Simulation summary

compound  symmetry  system  functional  result
Ca$_4$AlAs  P4/mmm  -  PBEsol  resistivity–mean free path product in the basal plane 35.81 10⁻¹⁶ Ω m²; (ρλ)_c 74.90 10⁻¹⁶ Ω m²; VRH Poisson's ratio 0.276; longitudinal wave speed c$_L$ in a polycrystal 4.916 km s⁻¹; transverse sound velocity v$_t$ of the polycrystalline aggregate 2.733 km s⁻¹; elastic Debye temperature θ$_D$ 287.9 K
CaPd$_2$GeSi  I4mm  -  PBEsol  resistivity–mean free path product in the basal plane 10.79 10⁻¹⁶ Ω m²; (ρλ)_c 11.96 10⁻¹⁶ Ω m²; VRH Poisson's ratio 0.348; longitudinal wave speed c$_L$ in a polycrystal 4.838 km s⁻¹; transverse sound velocity v$_t$ of the polycrystalline aggregate 2.336 km s⁻¹; elastic Debye temperature θ$_D$ 300.2 K
MgScHf  I4mm  -  r²SCAN  resistivity–mean free path product in the basal plane 17.41 10⁻¹⁶ Ω m²; (ρλ)_c 71.76 10⁻¹⁶ Ω m²
Ti$_2$AlN  R3m  -  BEEF-vdW  resistivity–mean free path product in the basal plane 12.79 10⁻¹⁶ Ω m²; (ρλ)_c 20.20 10⁻¹⁶ Ω m²
Ba$_2$MgAu  P4/mmm  -  r²SCAN  resistivity–mean free path product in the basal plane 14.27 10⁻¹⁶ Ω m²; (ρλ)_c 15.61 10⁻¹⁶ Ω m²
RuIr$_2$Cu  P4/mmm  -  r²SCAN  resistivity–mean free path product in the basal plane 4.929 10⁻¹⁶ Ω m²; (ρλ)_c 8.607 10⁻¹⁶ Ω m²
SrCaAuGa  R3m  on the lattice of SrCaRhGa  r²SCAN  resistivity–mean free path product in the basal plane 14.64 10⁻¹⁶ Ω m²; (ρλ)_c 24.64 10⁻¹⁶ Ω m²
Zr2CO  R-3m  -  r²SCAN  resistivity–mean free path product in the basal plane 9.543 10⁻¹⁶ Ω m²; (ρλ)_c 30.38 10⁻¹⁶ Ω m²
PdGe  R$\bar{3}$m  -  PBEsol  resistivity–mean free path product in the basal plane 8.552 10⁻¹⁶ Ω m²; (ρλ)_c 9.015 10⁻¹⁶ Ω m²
ordered Ba$_{0.5}$Ca$_{0.5}$  P4/mmm  -  r²SCAN  resistivity–mean free path product in the basal plane 24.95 10⁻¹⁶ Ω m²; (ρλ)_c 24.40 10⁻¹⁶ Ω m²
W  Im$\bar{3}$m  uniaxial strain ∥ [111]: +0.5%  optB86b-vdW  resistivity–mean free path product in the basal plane 8.135 10⁻¹⁶ Ω m²; (ρλ)_c 8.109 10⁻¹⁶ Ω m²; strain energy 0.391 meV atom⁻¹; σ$_{uniaxial}$ (tensile > 0) 1.690 GPa
Y$_3$Cu  P4/mmm  -  PBEsol  resistivity–mean free path product in the basal plane 10.30 10⁻¹⁶ Ω m²; (ρλ)_c 23.78 10⁻¹⁶ Ω m²
CaY$_3$  P$\bar{6}$m2  -  r²SCAN  resistivity–mean free path product in the basal plane 31.03 10⁻¹⁶ Ω m²; (ρλ)_c 74.04 10⁻¹⁶ Ω m²
Pd  Fm$\bar{3}$m  uniaxial strain ∥ [111]: -1.6%  BLYP  resistivity–mean free path product in the basal plane 5.090 10⁻¹⁶ Ω m²; (ρλ)_c 4.187 10⁻¹⁶ Ω m²; strain energy 1.202 meV atom⁻¹; σ$_{uniaxial}$ (tensile > 0) -1.876 GPa
BaAgAu$_2$Zn  I$\bar{4}$m2  -  PBEsol  resistivity–mean free path product in the basal plane 15.20 10⁻¹⁶ Ω m²; (ρλ)_c 14.66 10⁻¹⁶ Ω m²; VRH Poisson's ratio 0.426; longitudinal wave speed c$_L$ in a polycrystal 2.806 km s⁻¹; transverse sound velocity v$_t$ of the polycrystalline aggregate 1.006 km s⁻¹; elastic Debye temperature θ$_D$ 119.9 K
V$_3$Al  P4/mmm  -  r²SCAN  resistivity–mean free path product in the basal plane 9.914 10⁻¹⁶ Ω m²; (ρλ)_c 25.36 10⁻¹⁶ Ω m²
CuO  P42/mmc  on the lattice of AgO  PBEsol  resistivity–mean free path product in the basal plane 20.04 10⁻¹⁶ Ω m²; (ρλ)_c 10.55 10⁻¹⁶ Ω m²
MgZr2Au  P4mm  on the lattice of MgZr2Rh  PBEsol  resistivity–mean free path product in the basal plane 16.30 10⁻¹⁶ Ω m²; (ρλ)_c 14.48 10⁻¹⁶ Ω m²
ordered Hf$_{0.5}$Zr$_{0.5}$In$_{0.5}$Al$_{0.5}$  P4mm  -  r²SCAN  resistivity–mean free path product in the basal plane 9.080 10⁻¹⁶ Ω m²; (ρλ)_c 35.37 10⁻¹⁶ Ω m²
Ag  Fm$\bar{3}$m  uniaxial strain ∥ [111]: +0.8%  v2-sregTM  resistivity–mean free path product in the basal plane 8.559 10⁻¹⁶ Ω m²; (ρλ)_c 8.634 10⁻¹⁶ Ω m²
Y$_2$ZrZn  P4mm  -  r²SCAN  resistivity–mean free path product in the basal plane 11.60 10⁻¹⁶ Ω m²; (ρλ)_c 20.02 10⁻¹⁶ Ω m²
ZrNbMo  P3m1  -  optPBE-vdW  resistivity–mean free path product in the basal plane 7.773 10⁻¹⁶ Ω m²; (ρλ)_c 6.385 10⁻¹⁶ Ω m²
Au$_3$Ag  I4/mmm  -  r²SCAN  resistivity–mean free path product in the basal plane 9.900 10⁻¹⁶ Ω m²; (ρλ)_c 9.262 10⁻¹⁶ Ω m²
Pt2Rh  P-3m1  -  PBEsol  resistivity–mean free path product in the basal plane 3.520 10⁻¹⁶ Ω m²; (ρλ)_c 3.768 10⁻¹⁶ Ω m²